When Hf2SnSSe5 (Cm) (+1% uniaxial strain along [010]) is calculated with rVV10, the V/N is 26.0 A^3/atom.